First-principles data

ScTaIr2Sb2 (#31) / DFT (r2SCAN) / E_f -0.9 eV per atom
CaYMg (I4mm) / DFT (r2SCAN) / E_f 0.0 eV per atom
Na2PaNpTe4 (#10) / r2SCAN+rVV10 / E_f -1.2 eV per atom
Ba3CaAm2O9 (#164) / DFT (r2SCAN) / E_f -3.0 eV per atom
Fr2KAmF6 (#225) / DFT (r2SCAN) / E_f -3.3 eV per atom
HgIn2Te2Se2 (#1) / r2SCAN+rVV10 / E_f -0.5 eV per atom
CuPd5Se8 (#216) / DFT (r2SCAN) / E_f -0.3 eV per atom
PdCuGa (C2/m) / DFT (r2SCAN) / E_f -0.3 eV per atom
Nb2Mn4Zn3C3 (#15) / DFT (r2SCAN) / E_f -0.2 eV per atom
ordered Hf0.5Ti0.5Ni2Al (#123) / DFT (r2SCAN) / E_f -0.6 eV per atom
LiTl2CoF6 (Immm) / r2SCAN+U / E_f -2.3 eV per atom
Ta2Ni7 (C2/m) / DFT (r2SCAN) / E_f -0.3 eV per atom
Cr5MnCo6 (Cmmm) / DFT (r2SCAN) / E_f 0.1 eV per atom
Nb9Ni4Ge (#140) / DFT (r2SCAN) / E_f -0.2 eV per atom
Ti3SbN (#63) / DFT (r2SCAN) / E_f -1.1 eV per atom
TiNb3O2Cl7 (#15) / r2SCAN+U / E_f -2.0 eV per atom